Calculated properties

| Compound | Space group | Case | Method | Remark | Result |
|---|---|---|---|---|---|
| tetragonal HfTaB2(110) slab | P4/mmm, No. 123 | 4.7 Å thick film | PBEsol | - | electronic DOS in a window of about ±0.2 eV centered on the Fermi energy 0.546 states/eV per atom |
| tetragonal LiAg3(100) slab | I4/mmm, No. 139 | 7.9 Å thick film | LDA | doubtful | electronic DOS in a window of about ±0.2 eV centered on the Fermi energy 0.451 states/eV per atom |
| tetragonal CuPbO2 | P4mm, No. 99 | two-dimensional (2D) nanosheet, number of layers: 2 | LDA | - | electronic DOS in a window of about ±0.2 eV centered on the Fermi energy 0.256 states/eV per atom |
| PdNi3 | Pmmm | (110) surface, 8.3 Å film | PBEsol | - | electronic DOS in a window of about ±0.2 eV centered on the Fermi energy 1.772 states/eV per atom; degree of spin polarisation around EF -79.01 %; largest single-site spin moment (m_max) 0.746 μ_B |
| Pd3P | Pnma | (010) surface, 11.1 Å film | PW91 | - | electronic DOS in a window of about ±0.2 eV centered on the Fermi energy 0.339 states/eV per atom |
| ZrTiC2 | P4/mmm | (110) surface, 6.8 Å film | PBE | - | electronic DOS in a window of about ±0.2 eV centered on the Fermi energy 0.263 states/eV per atom |
| niobium metal | - | - | PBEsol | - | electronic DOS in a window of about ±0.2 eV centered on the Fermi energy 1.525 states/eV per atom; avg. Fermi velocity vF 5.588 10⁵ m/s |
| orthorhombic ordered HfAsBr0.5I0.5 | Pmm2, No. 25 | - | PBE+D3(BJ) | - | electronic DOS in a window of about ±0.2 eV centered on the Fermi energy 0.096 states/eV per atom |
| monoclinic TiSnSe4 | P2/m, No. 10 | two-dimensional (2D) nanosheet, 1-layer | LDA | - | electronic DOS in a window of about ±0.2 eV centered on the Fermi energy 0.218 states/eV per atom |
| monoclinic molybdenum tetraphosphide(001) slab | C2/c, No. 15 | 8.1 Å thick film | PBE | - | electronic DOS in a window of about ±0.2 eV centered on the Fermi energy 0.357 states/eV per atom |
| W2Mo3 | C2/m | - | PBE | - | electronic DOS in a window of about ±0.2 eV centered on the Fermi energy 0.548 states/eV per atom |
| WMoSi4 | - | (100) film, about 9 Å thick ({110} on the underlying tetragonal axes) | PBE | - | electronic DOS in a window of about ±0.2 eV centered on the Fermi energy 0.479 states/eV per atom |
| rutile vanadium dioxide(001) slab | P42/mnm, No. 136 | 5.4 Å thick film | PBEsol | - | electronic DOS in a window of about ±0.2 eV centered on the Fermi energy 0.661 states/eV per atom |
| Ru2Ir | - | (0001)-oriented film, slab thickness ca. 13 Å, Miller indices {111} in the underlying cubic lattice, Ag substitution at the outermost Ru positions | revPBE | - | electronic DOS in a window of about ±0.2 eV centered on the Fermi energy 0.757 states/eV per atom |
| TaWSi4 | Cmmm | (010) surface, 11.9 Å film | PBEsol | - | electronic DOS in a window of about ±0.2 eV centered on the Fermi energy 0.434 states/eV per atom |
| lanthanum dicarbide | - | (110)-oriented film, roughly 14 angstroms thick | PBE | - | electronic DOS in a window of about ±0.2 eV centered on the Fermi energy 0.329 states/eV per atom |
| trigonal CoNi2Si6(11-20) slab | P-3m1, No. 164 | 3.8 Å thick film | PBEsol | doubtful | electronic DOS in a window of about ±0.2 eV centered on the Fermi energy 0.445 states/eV per atom |
| hexagonal BaGe3(10-11) slab | P63/mmc, No. 194 | 7.7 Å thick film | PBE | doubtful | electronic DOS in a window of about ±0.2 eV centered on the Fermi energy 0.306 states/eV per atom |
| rhombohedral MnVN2(11-20) slab | R-3m, No. 166 | 5.8 Å thick film | PBE | - | electronic DOS in a window of about ±0.2 eV centered on the Fermi energy 0.658 states/eV per atom; degree of spin polarisation around EF -8.53 % |
| rhombohedral Ti2CN(10-10) slab | R-3m, No. 166 | 5.2 Å thick film | rev-vdW-DF2 | - | electronic DOS in a window of about ±0.2 eV centered on the Fermi energy 0.647 states/eV per atom |
| orthorhombic ordered W0.5Mo0.5 | Cmmm, No. 65 | - | PBEsol | - | electronic DOS in a window of about ±0.2 eV centered on the Fermi energy 0.541 states/eV per atom |
| B20 PtAl | P213 | (001) surface, 9.8 Å film | r2SCAN | - | electronic DOS in a window of about ±0.2 eV centered on the Fermi energy 0.274 states/eV per atom |
| GaSn | - | (100) film, about 11 Å thick, with Si for the outermost Sn | PBE | - | electronic DOS in a window of about ±0.2 eV centered on the Fermi energy 0.487 states/eV per atom |
| monoclinic ordered TiSi0.5Ge1.5(100) slab | C2, No. 5 | 4.3 Å thick film | r2SCAN | - | electronic DOS in a window of about ±0.2 eV centered on the Fermi energy 0.670 states/eV per atom |